Simulation summary

Vanadium interstitial migration in orthorhombic disilicon dinitride oxide (q=+2, unpaired electrons: 3) was studied in HSE06 hybrid DFT (remark: this method missed its lab check), where its migration barrier along [0 0 1] equals 0.64 eV.

Within HSE06 on a learned potential's paths, Cu diffusion via vacancies in Cu2(PO4)F in C2/c, #15 (ion charge: 2, path: the easiest) is found to have an E_mig of 0.91 eV.

Within HSE06 hybrid DFT, As migration by the vacancy mechanism in InP in F-43m (zinc-blende, on P's site, paired with a vacancy of P, charge +1) is found to have an Em (3D) of 2.49 eV and a highest TS energy among impurity hops of 2.21 eV.

Within RPA+ on r²SCAN's orbitals, Zn interstitial migration in bulk 2H-molybdenum disulphide (q=0) (remark: r2SCAN's gap at that k-point is only 0.25 eV in one structure, and the RPA is unsure at small gaps; this method missed its lab check) is found to have an E_mig (within the (0 0 1) plane) of 0.92 eV.

Within RPA+ on HSE06's orbitals, H interstitial migration in θ-aluminum oxide (q=-1) (remark: this method missed its lab check) is found to have a migration barrier along [0 1 0] of 1.36 eV.

Within CCSD(T) embedded in RPA+, He interstitial migration in wurtzite zinc oxide (q=0) (remark: this method missed its lab check) is found to have a migration barrier along [0 0 1] of 0.98 eV.

Sn migration by the interstitial mechanism in GaAs in F-43m (zinc-blende, charge 0) was studied in r2SCAN meta-GGA (remark: The lowest form's or the saddle's largest moves, in the smaller cell and then in HSE06, add up to over 0.8 Å, so HSE06's value is less sure), where its Em (3D) equals 0.74 eV.

S migration by the vacancy mechanism in Zr2TaS6 in C2/m (path: the easiest) was studied in r²SCAN+rVV10 on a learned potential's paths, where its E_mig equals 1.21 eV.

Within HSE06 hybrid DFT, Ti interstitial migration in polar orthorhombic hafnia (q=+4) is found to have a migration barrier along [0 0 1] of 2.73 eV.

Within CCSD(T) embedded in RPA+, Al diffusion via vacancies in wurtzite aluminum nitride (q=-3) (remark: not checked against measurements) is found to have an Em (second-shortest jump, 3.11 Å) of 2.14 eV.

Cl interstitial migration in monoclinic zirconium dioxide (q=+1) was studied in r2SCAN meta-GGA (remark: The r2SCAN search in 96 sites also met a path whose top is at only about 1.2 eV; this method missed its lab check), where its E_mig (within the (1 0 0) plane) equals 1.46 eV.

Ti interstitial migration in wurtzite gallium nitride (q=+2, unpaired electrons: 2) was studied in RPA+ on HSE06's orbitals (remark: If the spin changes on the way, to 0 unpaired electrons, the barrier in r2SCAN could be as low as 1.26 eV; If the spin changes on the way, to 0 unpaired electrons, the barrier in HSE06 could be as low as 1.52 eV; this method missed its lab check), where its E_mig (within the (0 0 1) plane) equals 2.18 eV.

Si interstitial migration in zincblende gallium phosphide (q=+2) was studied in RPA+ on HSE06's orbitals, where its Em (3D) equals 0.88 eV.

Within r²SCAN on a learned potential's paths, Cu interstitial migration in orthorhombic Cu3AsS4 (ion charge: 1, path: the easiest) is found to have an E_mig of 0.08 eV.

Within r2SCAN meta-GGA, As interstitial migration in zincblende zinc telluride (q=+1) (remark: this method missed its lab check) is found to have an Em (3D) of 0.73 eV.

Within r2SCAN meta-GGA, Ar interstitial migration in zincblende boron arsenide (q=0) (remark: this method missed its lab check) is found to have an Em (3D) of 1.81 eV.

Ca interstitial migration in α-quartz germania (q=+2) was studied in r2SCAN meta-GGA, where its migration barrier along [0 0 1] equals 0.34 eV and its upper limit on E_mig for 3D diffusion equals 1.76 eV.

Gd interstitial migration in Gd3Sc5O12 in Ia-3d, #230 (ion charge: 3, path: the easiest) was studied in HSE06 on a learned potential's paths, where its E_mig equals 1.81 eV.

Within HSE06 hybrid DFT, Ru interstitial migration in bixbyite indium(III) oxide (q=+2) (remark: At the highest saddle the closed shell isn't the lowest electronic state; If the spin changes on the way, to 2 unpaired electrons, the barrier in r2SCAN could be as low as 2.16 eV; this method missed its lab check) is found to have an Em (3D) of 2.89 eV.

Within r²SCAN on a learned potential's paths, Sc migration by the vacancy mechanism in Sc5Si3 in P63/mcm (path: the easiest) is found to have an E_mig of 1.28 eV.

P diffusion via vacancies in Ca3Al2P4 in C2/c, #15 (ion charge: -3, path: the easiest) was studied in r²SCAN on a learned potential's paths, where its E_mig equals 0.90 eV.

Diffusion of C-site B via C vacancies in 3C-silicon carbide (q=+1) was studied in RPA+ on r²SCAN's orbitals (remark: this method missed its lab check), where its Em (3D) equals 5.55 eV.

S migration by the vacancy mechanism in LiTaO3 in R3c (rhombohedral, on O's site, paired with a vacancy of O, charge +2) was studied in HSE06 hybrid DFT (remark: The lowest form's or the saddle's largest moves, in the smaller cell and then in HSE06, add up to over 0.8 Å, so HSE06's value is less sure), where its E_mig within the (0 0 1) plane equals 1.67 eV.

Fe interstitial migration in tetragonal tin monoxide (q=+1, unpaired electrons: 3) was studied in r2SCAN meta-GGA (remark: this method missed its lab check), where its E_mig (within the (0 0 1) plane) equals 0.46 eV.